With r2SCAN molecular dynamics, we obtain for the recoil ejection of OH from the surface of hydroxylated α-Al2O3(1-102), with 4.1 terminal OH and 4.1 bridging OH per nm² (kick along the outward normal to the group OH as a whole, which has 1 O-Al bond to the surface and whose O lies 0.75 Å below the highest atom, 1.22 nm² cell at 0 K, one trajectory after a recoil of 6.946 eV) a sphere-integrated magnetic moment on the OH fragment after 6.26 fs of 0.00 μ_B, a sphere-integrated magnetic moment on the OH fragment after 13.44 fs of 0.00 μ_B, a sphere-integrated magnetic moment on the OH fragment after 21.89 fs of 0.00 μ_B, a sphere-integrated magnetic moment on the OH fragment after 30.89 fs of 0.00 μ_B and a sphere-integrated magnetic moment on the OH fragment after 42.89 fs of 0.38 μ_B.